Simulation summary

r2SCAN predicts that NaSr4Sc2B8O18ICl2 (P42nm) has a theoretical density of 3.55 g cm⁻³ and a crystal binding energy relative to isolated atoms of 6.24 eV/atom.
r2SCAN+rVV10 predicts that HgCd2Te3 (mercury cadmium telluride) (Cmc21) has a ΔH_f of -0.4 eV/atom.
r2SCAN predicts that SrHgO2 (strontium mercury oxide) (R-3m) has a theoretical density of 6.58 g cm⁻³, an energy relative to competing phases of -161 meV/atom and a crystal binding energy relative to isolated atoms of 3.84 eV/atom.
r2SCAN+rVV10 gives Be2Cs4GeSnTe8(0 1 2) surface (F222) a specific surface energy of 0.2 J/m^2.
Meep, on r2SCAN predicts that TaNb2O3 (tantalum niobium oxide) (P4/mmm) has a WGP extinction ratio at 365 nm of 22.5 dB and a WGP transmittance at 365 nm of 65 %.
PBEsol predicts that C4Mg6O7Si4 (P-3m1) has a mean atomic volume of 10 Å³ per atom.
r2SCAN predicts that the (311) surface of SrIn2O4 (Fd-3m) has a specific surface energy of 1.1 J/m^2.
r2SCAN predicts that BeSe3Si (Cc) has a ΔH_f of -0.6 eV/atom.
PBEsol predicts that the (1 1 2) surface plane of Sc2Al5Si (scandium aluminum silicide) (P4/mmm) has an E_vac − E_F of 4.3 eV.
r2SCAN gives Mn4FeTe5 (manganese iron telluride) (R-3m) a ΔH_f of -0.4 eV/atom.
r2SCAN gives Ac2O2Te5 (Cmcm) a smallest principal value of ħω_p of 0.04 eV, an intermediate-to-maximum principal plasma frequency ratio of 0.98, a planar-surface α_s of 32 %, a T_vis (daylight, 10 nm thick film) of 79 %, a plasmonic quality factor −ε_1/ε_2 at 633 nm of 7.83 and a reflectance at 633 nm of 69 %.
Boltzmann equation in r2SCAN+U predicts that FeV2O6 (iron vanadium oxide) (C2/c) (temperature: 300) (remark: without scattering by spins) has an isotropically averaged lattice contribution to the thermal conductivity at 300 K (DFT+U, r2SCAN functional) of 1.23 W/m·K, a minimum over directions of the lattice thermal conductivity κ_l at 300 K from Boltzmann transport using r2SCAN with a Hubbard U correction of 1.14 W/m·K and a ratio of maximum to minimum directional lattice thermal conductivity at 300 K from the Boltzmann transport equation with r2SCAN+U of 1.12.